InN (F-43m), Cr substituting for In, 1 in 16 / HSE06 (remark: doubtful: it includes the strain energy of another functional's geometry) / substitution energy E<sub>sub</sub> -0.09 eV
Mg<sub>2</sub>ZrTiO<sub>6</sub> (P4mm, tetragonal), vanadium at the Ti position, site fraction 1/4 / HSE06 / substitution energy E<sub>sub</sub> 1.65 eV
MgBeSe2 (Cm), Cl substituting for Se (next to 1 Be), 1 in 24 / HSE06 / substitution energy E<sub>sub</sub> 1.19 eV
Ba2SrSeO6 (Fm-3m), As substituting for O, 1 in 24 / MACE-MPA-0 (machine-learned potential) / substitution energy E<sub>sub</sub> 6.05 eV
Ag3Zn2Al6 (R-3m), Sn substituting for Zn, 1 in 8 / PBEsol (remark: doubtful) / substitution energy E<sub>sub</sub> 0.49 eV
Ti5CuSb2 (C2/c), Fe substituting for Cu, 1 in 4 / r2SCAN+rVV10 / substitution energy E<sub>sub</sub> 0.41 eV
rutile tin dioxide (P4<sub>2</sub>/mnm, tetragonal), Zr<sub>Sn</sub> center, site fraction 1/16 / HSE06 / substitution energy E<sub>sub</sub> -5.36 eV
SrCa7 (Fm-3m), Y substituting for Sr, 1 in 4 / r2SCAN-L (remark: doubtful: it includes the strain energy of another functional's geometry) / substitution energy E<sub>sub</sub> 0.31 eV
Ni3InC (R-3m), N substituting for C, 1 in 7 / r²SCAN / substitution energy E<sub>sub</sub> -0.35 eV
CoAsTe (P2<sub>1</sub>3, cubic), S<sub>As</sub> center, site fraction 1/16 / MACE-MPA-0 (machine-learned potential) / substitution energy E<sub>sub</sub> -0.13 eV
RbSO₂H (C2/m), Se at the O position (site 2 of 3), site fraction 1/16 / mBEEF (remark: doubtful: it includes the strain energy of another functional's geometry) / substitution energy E<sub>sub</sub> 3.83 eV
GeSi7 (I-42m), Sb substituting for Si (site 2 of 3), 1 in 28 / r²SCAN / substitution energy E<sub>sub</sub> 1.09 eV